Calculated properties

Compound, Space group, System, Theory, Result
PtAu, P6̄m2, -0.5% [0001] uniaxial strain, r²SCAN, unit-cell edge length a 2.807 angstrom; c-axis length 4.805 angstrom; density 19.85 g/cm3; mean nearest-neighbour (NN) spacing 2.807 angstrom; shortest center-to-vertex distance in the Au coordination polyhedron 2.807 angstrom; longest Au bond length in the first coordination shell 2.898 angstrom
Zr3Si3N8, C2, -, r²SCAN, unit-cell edge length a 9.319 angstrom; b lattice parameter 7.371 angstrom; c-axis length 6.676 angstrom; density 4.687 g/cm3; mean nearest-neighbour (NN) spacing 1.798 angstrom; β angle of the conventional unit cell 133.4 degrees